Relaxed structures from a DFT study of the reaction W(CO)6 → W(CO)5* + CO (neutral ligand's displacement) on hydroxylated α-Al2O3(0001), with 15.3 bridging OH per nm²

They can include metastable forms and reference structures, such as a clean host or a free molecule. Learned potentials proposed many of the starting structures, and made any amorphous part.

A slab (Al49C5H21O89W), relaxed in r2SCAN+rVV10 with the first 35 atoms held:
165
Lattice="12.5758 0 0 -6.2879 10.891 0 0 0 25" pbc="T T F"
Al 0.001 0 6
Al 8.085 1.556 6
Al 3.594 3.112 6
Al -0.897 4.668 6
Al 7.187 6.224 6
Al 2.696 7.78 6
Al -1.796 9.335 6
O 11.002 0.59 6.137
O 1.299 1.069 6.137
O 3.871 1.453 6.137
O 6.511 2.146 6.137
O 9.383 2.625 6.137
O -0.621 3.009 6.137
O 2.019 3.702 6.137
O 4.892 4.181 6.137
O 7.464 4.565 6.137
O -2.472 5.258 6.137
O 0.401 5.737 6.137
O 2.972 6.121 6.137
O 5.612 6.814 6.137
O -4.091 7.293 6.137
O -1.519 7.677 6.137
O 1.121 8.369 6.137
O 3.994 8.848 6.137
O 6.565 9.233 6.137
O -3.37 9.925 6.137
O -0.498 10.404 6.137
O 2.074 10.788 6.137
Al 5.39 1.038 7.002
Al 0.899 2.594 7.002
Al 8.984 4.149 7.002
Al 4.492 5.705 7.002
Al 0.001 7.261 7.002
Al -4.49 8.817 7.002
Al 3.594 10.373 7.002
Al 2.695 0.519 7.282
Al 10.78 2.074 7.281
Al 6.29 3.631 7.281
Al 1.797 5.187 7.281
Al -2.695 6.743 7.28
Al 5.391 8.299 7.281
Al 0.899 9.855 7.279
O 4.275 0.067 8.28
O 6.788 0.558 8.275
O 9.598 0.932 8.277
O -0.215 1.623 8.28
O 2.296 2.122 8.286
O 5.107 2.493 8.282
O 7.871 3.177 8.278
O 10.383 3.67 8.276
O 0.62 4.045 8.285
O 3.376 4.73 8.288
O 5.887 5.223 8.283
O 8.698 5.6 8.277
O -1.115 6.289 8.276
O 1.401 6.781 8.277
O 4.205 7.153 8.28
O 6.969 7.844 8.28
O -3.093 8.338 8.276
O -0.285 8.712 8.277
O 2.479 9.401 8.276
O 4.993 9.894 8.276
O -4.775 10.269 8.277
Al 8.086 1.553 9.149
Al -0.9 4.667 9.147
Al 2.694 7.781 9.146
Al 0.001 0 9.151
Al 3.598 3.109 9.157
Al 7.189 6.222 9.153
Al -1.798 9.334 9.151
Al 5.391 1.036 9.611
Al 0.898 2.597 9.618
Al 8.98 4.147 9.611
Al 4.49 5.706 9.613
Al -0.007 7.267 9.607
Al -4.495 8.814 9.611
Al 3.592 10.374 9.611
O 8.36 0.117 10.462
O 11.187 0.476 10.463
O 1.115 0.967 10.465
O 3.862 1.677 10.453
O 6.705 2.034 10.452
O 9.201 2.517 10.464
O -0.621 3.235 10.464
O 2.208 3.602 10.513
O 4.69 4.082 10.496
O 7.461 4.787 10.46
O -2.292 5.144 10.463
O 0.204 5.634 10.453
O 2.975 6.324 10.479
O 5.796 6.699 10.466
O 8.298 7.184 10.463
O -1.525 7.898 10.46
O 1.31 8.257 10.454
O 3.809 8.738 10.456
O 6.564 9.457 10.46
O -3.187 9.81 10.463
O -0.684 10.297 10.465
Al 2.695 0.509 11.379
Al 10.782 2.069 11.391
Al 6.302 3.629 11.38
Al 1.763 5.2 11.374
Al -2.698 6.738 11.391
Al 5.396 8.296 11.386
Al 0.9 9.85 11.389
Al 12.554 0.017 11.724
Al 8.069 1.572 11.719
Al 3.589 3.112 11.739
Al -0.933 4.683 11.716
Al 7.163 6.243 11.728
Al 2.683 7.805 11.711
Al -1.819 9.345 11.723
O 5.148 2.638 12.516
O 6.931 0.448 12.604
H 4.845 0.571 12.617
O 9.605 1.094 12.564
O -0.428 1.538 12.618
O 2.472 1.988 12.622
O 7.662 3.093 12.621
O -2.047 3.552 12.608
O 0.62 4.233 12.572
O 6.028 5.11 12.6
O 8.703 5.762 12.566
O -1.324 6.205 12.619
O 1.546 6.668 12.56
H -0.58 6.831 12.643
O 4.214 7.328 12.565
O 6.763 7.766 12.617
O -2.949 8.22 12.603
O -0.274 8.873 12.56
O 2.27 9.317 12.621
O 5.14 9.776 12.604
O -4.767 10.442 12.567
O -2.215 10.872 12.618
H 0.321 2.152 12.671
H 8.415 3.707 12.662
H 3.98 5.244 12.69
H 7.516 8.38 12.653
H 3.018 9.938 12.655
O 3.221 4.63 12.794
H 2.889 1.646 13.417
H 5.479 2.58 13.409
H 6.373 4.819 13.448
H 1.854 6.452 13.446
H 5.511 9.509 13.449
H 7.292 0.174 13.45
H 9.781 1.32 13.477
H -1.678 3.28 13.451
H 0.709 4.566 13.468
H 8.869 5.996 13.479
H 4.375 7.65 13.452
H -2.592 7.954 13.454
H -0.098 9.076 13.479
H -4.623 10.691 13.48
W 3.045 4.56 15.149
C 1.701 3.024 15.207
C 4.378 6.088 15.306
O 0.957 2.167 15.382
C 4.555 3.226 15.385
C 1.514 5.869 15.44
O 5.106 6.953 15.514
O 5.39 2.485 15.669
O 0.676 6.575 15.796
C 3.002 4.521 17.108
O 2.984 4.5 18.261

A slab (Al49C5H21O89W), relaxed in r2SCAN+rVV10 with the first 35 atoms held:
165
Lattice="12.5758 0 0 -6.2879 10.891 0 0 0 25" pbc="T T F"
Al 0.001 0 6
Al 8.085 1.556 6
Al 3.594 3.112 6
Al -0.897 4.668 6
Al 7.187 6.224 6
Al 2.696 7.78 6
Al -1.796 9.335 6
O 11.002 0.59 6.137
O 1.299 1.069 6.137
O 3.871 1.453 6.137
O 6.511 2.146 6.137
O 9.383 2.625 6.137
O -0.621 3.009 6.137
O 2.019 3.702 6.137
O 4.892 4.181 6.137
O 7.464 4.565 6.137
O -2.472 5.258 6.137
O 0.401 5.737 6.137
O 2.972 6.121 6.137
O 5.612 6.814 6.137
O -4.091 7.293 6.137
O -1.519 7.677 6.137
O 1.121 8.369 6.137
O 3.994 8.848 6.137
O 6.565 9.233 6.137
O -3.37 9.925 6.137
O -0.498 10.404 6.137
O 2.074 10.788 6.137
Al 5.39 1.038 7.002
Al 0.899 2.594 7.002
Al 8.984 4.149 7.002
Al 4.492 5.705 7.002
Al 0.001 7.261 7.002
Al -4.49 8.817 7.002
Al 3.594 10.373 7.002
Al 2.695 0.517 7.279
Al 10.778 2.074 7.28
Al 6.291 3.631 7.281
Al 1.797 5.189 7.28
Al -2.695 6.743 7.281
Al 5.391 8.298 7.283
Al 0.899 9.856 7.282
O 4.277 0.067 8.278
O 6.79 0.562 8.277
O 9.599 0.934 8.278
O -0.215 1.62 8.28
O 2.298 2.112 8.272
O 5.108 2.489 8.276
O 7.87 3.178 8.281
O 10.383 3.67 8.275
O 0.615 4.046 8.278
O 3.374 4.735 8.288
O 5.889 5.226 8.277
O 8.7 5.6 8.278
O -1.112 6.29 8.278
O 1.403 6.787 8.285
O 4.201 7.152 8.289
O 6.97 7.844 8.277
O -3.091 8.339 8.275
O -0.28 8.713 8.283
O 2.474 9.402 8.286
O 4.99 9.893 8.278
O -4.775 10.267 8.275
Al 3.599 3.102 9.143
Al -0.902 4.666 9.144
Al 8.089 1.557 9.154
Al 7.188 6.223 9.152
Al 2.694 7.788 9.167
Al -1.797 9.338 9.151
Al 6.289 10.883 9.153
Al 5.395 1.038 9.613
Al 0.888 2.576 9.6
Al 8.981 4.152 9.615
Al 4.493 5.708 9.612
Al -0.005 7.274 9.609
Al -4.49 8.817 9.611
Al 3.592 10.378 9.616
O 2.209 3.566 10.444
O 8.359 0.129 10.459
O 11.189 0.483 10.467
O 1.117 0.96 10.462
O 3.872 1.674 10.462
O 6.697 2.039 10.466
O 9.203 2.525 10.469
O -0.614 3.24 10.461
O 4.702 4.074 10.466
O 7.461 4.791 10.464
O -2.282 5.148 10.462
O 0.225 5.647 10.457
O 2.95 6.342 10.501
O 5.798 6.704 10.458
O 8.299 7.186 10.459
O -1.522 7.902 10.46
O 1.302 8.242 10.504
O 3.805 8.739 10.463
O 6.566 9.458 10.457
O -3.183 9.817 10.458
O -0.679 10.3 10.464
Al 1.793 5.131 11.284
Al 2.699 0.512 11.392
Al 10.787 2.081 11.401
Al 6.295 3.632 11.394
Al -2.699 6.744 11.393
Al 5.401 8.305 11.383
Al 0.903 9.867 11.391
Al 12.559 0.025 11.726
Al 8.067 1.585 11.729
Al 3.581 3.114 11.718
Al -0.914 4.696 11.717
Al 7.167 6.248 11.724
Al -1.816 9.352 11.72
Al 2.682 7.813 11.767
O 0.66 4.275 12.53
O 4.25 7.336 12.547
O 6.933 0.455 12.607
O 9.609 1.112 12.568
O -0.414 1.548 12.622
O 2.439 2.011 12.598
O 5.113 2.665 12.569
O 7.657 3.106 12.625
O -2.022 3.568 12.613
O 3.189 4.685 12.588
O 6.019 5.124 12.591
H 4.001 5.229 12.56
O 8.705 5.768 12.568
O -1.317 6.217 12.603
H -0.608 6.878 12.638
O 6.771 7.772 12.616
O -2.954 8.23 12.585
H 7.529 8.38 12.643
O -0.266 8.873 12.565
O 2.288 9.36 12.595
O 5.14 9.789 12.598
H 3.035 9.982 12.631
O -4.763 10.441 12.562
O -2.215 10.874 12.622
H 4.826 0.596 12.651
H 0.347 2.15 12.664
H 8.402 3.73 12.665
O 1.69 6.726 12.929
H 2.349 6.048 13.189
H 0.809 4.568 13.431
H 5.488 9.517 13.45
H 7.289 0.211 13.466
H 9.772 1.31 13.49
H 2.771 1.751 13.46
H 5.302 2.858 13.487
H -1.661 3.299 13.461
H 6.331 4.885 13.467
H 8.881 6.003 13.48
H 4.466 7.503 13.464
H -2.671 8.009 13.476
H -0.139 9.158 13.472
H -4.588 10.645 13.481
W 1.357 7.001 15.249
C -0.631 7.396 15.224
O -1.757 7.619 15.344
C 1.767 9.003 15.273
O 1.938 10.127 15.45
C 3.325 6.513 15.49
C 0.868 5.055 15.556
O 4.416 6.228 15.71
O 0.559 3.988 15.859
C 1.24 7.17 17.197
O 1.179 7.267 18.345
